Computed values

LAK with a full core hole on r2SCAN geometries run on low-density amorphous InGaZnO4 (5.24 g/cm³), O atom (neighbours Ga at 1.86 Å (which has 3 O), Zn at 1.87 Å (4 O), In at 2.06 Å (6 O); 2.84 Å from the defect) at an O vacancy (charge 0; the missing O was bonded to 1 In, 1 Ga and 1 Zn; nearest metals Ga at 1.4 Å, Zn at 1.8 Å, In at 2.2 Å, Zn at 3.0 Å and In at 3.5 Å), broadened by 1 eV, energy scale aligned to the experimental peak of ZnO (remark: not checked against measurements; a learned potential made the glass) finished: peak cross-section of the O K-edge absorption (1st of 2 peaks) = 1.07 Mb, peak cross-section of the O K-edge absorption (2nd of 2 peaks) = 0.79 Mb
scalar-relativistic r2SCAN run on isolated neutral V–V atom pair, lowest-lying state found, measured from the free-atom dissociation limit (remark: not checked against measurements) finished: interaction energy (0.5 Å apart) = 999.0 eV, interaction energy (0.6 Å apart) = 526.3 eV, interaction energy (0.7 Å apart) = 280.0 eV